Calculated properties

HSE12 run on cesium rubidium copper antimonide Cs4RbCuSb2 [#166], (10-10) surface plane, slab thickness = 9.1 Å finished: calculated E_gap = 0.27 eV
r2SCAN run on cesium silver niobium sulfide Cs2AgNbS4 [#70], (010) surface plane, slab thickness = 10.6 Å finished: ionization energy = 4.85 eV
HSE06 run on RhSn4 intermetallic [#12] finished: density of states within about 0.4 eV of the Fermi energy = 0.318 states/eV per atom
optB86b-vdW run on (100) Al2 As1 B1 P2 surface [#119], slab thickness = 3.6 Å finished: calculated direct band gap = 1.671 eV
HSE06 run on ScZrRuIn intermetallic [#99], (110) surface plane, slab thickness = 4.5 Å finished: calculated E_gap = 0.00 eV
HSE06 run on Ta8Al intermetallic [#139], neutral tantalum vacancy (next to 2 Al and 12 Ta), 27-atom simulation cell, Al-rich chemical potentials (remark: doubtful: it includes the strain energy of another functional's geometry) finished: formation enthalpy = 2.93 eV
PBEsol run on WPt2Ni, (100) film, about 10 Å thick ({110} on the underlying tetragonal axes), with Pd for the outermost Ni finished: mean nearest-neighbour (NN) spacing = 2.622 angstrom, thickness between the outermost atoms = 7.822 angstrom, dNN between a substituted site and the rest of the film = 2.655 angstrom
PBEsol+U run on potassium vanadium oxide K3VO8 [#121], tungsten-on-vanadium substitution, on 1 of 4 sublattice sites finished: net magnetic moment of the simulation cell (spin only) = 0.999 μ_B, maximum site-projected spin moment = 0.980 μ_B
PBEsol run on (11-20) CaAl2Si2-type BaMg2As2 surface, slab thickness = 6.7 Å finished: surface energy = 0.77 J/m^2
PBEsol run on Y6Ni2LiCu3Al6 [P-6] finished: cell volume per atom = 18.6 A^3/atom
HSE06+D3(BJ) run on Al1 B7 N4 P4 [#8], 2D sheet, 2 layers thick finished: density of states within about 0.2 eV of the Fermi energy = 0.042 states/eV per atom
SG4 run on YSn2 intermetallic [#70] finished: density of states within about 0.4 eV of the Fermi energy = 0.481 states/eV per atom